Calculated properties

Task: estimate the DFT-PBEsol result for tetragonal CaAuCuGe2 (No. 119) (remark: without LO-TO splitting).
Answer: ω_max(Γ) 247 1/cm